Simulation summary

Crystal  Symmetry  System  Theory  Result
ordered Hg0.5Cd0.5P2  No. 14  -  r2SCAN+rVV10  crystal density 5.25 g/cm^3; ΔE vs. competing phases 43 meV atom⁻¹; cohesive energy Ec 2.78 eV per atom
NbVO5  P4/n  (001) surface  r2SCAN  semi-local DFT ionization potential (IP) 8.99 eV; electron affinity Eea calculated with a semilocal XC functional 6.75 eV
Mg3O4V  No. 65  -  r2SCAN+U  volume per atom 9.5 Å3/atom
InS3SeSmSr  No. 62  -  derived from HSE06, and from the study of doping limits (r2SCAN+rVV10, against HSE06's band edges)  energy difference between the n-type and p-type doping limits 1.21 eV
CNTi2  No. 123  -  r2SCAN  volume per atom 9.8 Å3/atom
GeSiO4  C2/c  -  HSEsol  formation enthalpy -2.34 eV per atom
Ni2O4Ti  No. 227  face: (1 0 0), rich: O  r2SCAN  surface formation energy of the most stable termination of the (100) facet at the upper limit of the oxygen chemical potential 1.06 J/m^2
Ba2GeN2  P42/mbc  elements: metals  r2SCAN  formation energy of the most stable exchange antisite pair 3.13 eV
Na2Mo3Se4  P-1  neutral Se vacancy, Se-rich  r2SCANh  E_form 3.44 eV
Ge3O8SiSr12  No. 197  -  HSE06  calculated Eg 1.59 eV
AsB2Ca6O6Sb  No. 164  -  r2SCAN  net spin moment 0.00 μB per atom
BaLa2MgSe5  No. 140  -  HSE06  calculated Eg 1.66 eV
Ir3La  No. 166  -  r2SCAN  net spin moment 0.00 μB per atom
Hf5P10U4  No. 12  -  r2SCAN  maximum local magnetic moment 2.07 Bohr magnetons; spontaneous magnetization 0.00 T; Fermi-level spin polarization magnitude 0.00 %; energy change from FM to the most stable non-FM ordering -6 meV per magnetic atom
Bi2Pb2Te5  No. 164  -  r2SCAN+rVV10  shear modulus G 16 GPa; modulus of elasticity 40 GPa
BGaO3  No. 15  -  r2SCAN  formation enthalpy -2.25 eV per atom
ordered In0.8Ga0.2As(11-20)  No. 160  -  r2SCAN+rVV10  IP 5.13 eV
HgPd4Sb12(100)  No. 204  -  r2SCAN+rVV10  γ_surf 0.71 J/m^2
C2Hf3Mg  No. 194  interstitial He  r2SCAN  binding energy for single-He insertion -1.52 eV; V(host + one He atom) − V(host) 3.2 Å^3; change in total magnetic moment of the cell on adding one He atom 0.00 Bohr magnetons
CaO6Sc4  No. 63  neutral missing O atom, oxygen-rich environment  r2SCAN  E_form 6.56 eV
TaMo2Ga2B4  Immm  -  r2SCAN  crystal density 9.53 g/cm^3; ΔE vs. competing phases 31 meV atom⁻¹; cohesive energy Ec 5.98 eV per atom; DOS at EF 0.22 per eV per atom
FMgPSr  No. 129  -  HSE06  calculated Eg 2.47 eV
F8TeXe(01-12)  No. 148  -  r2SCAN+rVV10  γ_surf 0.03 J/m^2
AgGaMgTe3  No. 8  -  HSE06  calculated Eg 1.06 eV